Pᵢ in titanium disilicide (TiSi₂) (space group No. 70) (P pushes one Si aside and takes its lattice position, PH₃/H₂ atmosphere at 1 bar of each gas, barring compound formation) was studied in r²SCAN (remark: not checked against measurements; the lowest interstitial has a host atom off its site, which may take a high barrier to reach; in the undisturbed crystal it would dissolve less, bind to vacancies more strongly and perhaps move faster), where its log₁₀ ceq (dissolved P atoms per host atom, T = 100 °C) equals -24.9, its log₁₀ ceq (dissolved P atoms per host atom, T = 400 °C) equals -13.1 and its log₁₀ ceq (dissolved P atoms per host atom, T = 800 °C) equals -7.5.
Pᵢ in titanium (Ti) (space group No. 194) (P_PH₃ = P_H₂ = 1 bar, solid solution only, compounds not considered) was studied in r²SCAN (remark: not checked against measurements; beyond the dilute limit, so only a formal value), where its log₁₀ ceq (dissolved P atoms per host atom, T = 100 °C) equals 16.9, its log₁₀ ceq (dissolved P atoms per host atom, T = 400 °C) equals 9.6 and its log₁₀ ceq (dissolved P atoms per host atom, T = 800 °C) equals 6.4.
Interstitial P in HfN (space group Fm-3m) (P takes a site of N and pushes that atom out, under 1 bar each of PH3 and H2, if no compound forms) was studied in RPBE on rescaled r²SCAN geometries (remark: not checked against measurements; the small cell strains the interstitial, raising its energy), where its log₁₀ ceq (dissolved P atoms per host atom, T = 100 °C) equals -79.7, its log₁₀ ceq (dissolved P atoms per host atom, T = 400 °C) equals -43.8 and its log₁₀ ceq (dissolved P atoms per host atom, T = 800 °C) equals -27.1.
Within PBEsol on rescaled r²SCAN geometries, Pᵢ in rhodium monosilicide (RhSi) (space group No. 62) (P pushes one Si aside and takes its lattice position, PH₃/H₂ atmosphere at 1 bar of each gas, barring compound formation) (remark: not checked against measurements; the lowest interstitial has a host atom off its site, which may take a high barrier to reach; in the undisturbed crystal it would dissolve less, bind to vacancies more strongly and perhaps move faster) is found to have a log₁₀ ceq (dissolved P atoms per host atom, T = 100 °C) of -33.5, a log₁₀ ceq (dissolved P atoms per host atom, T = 400 °C) of -18.1 and a log₁₀ ceq (dissolved P atoms per host atom, T = 800 °C) of -10.9.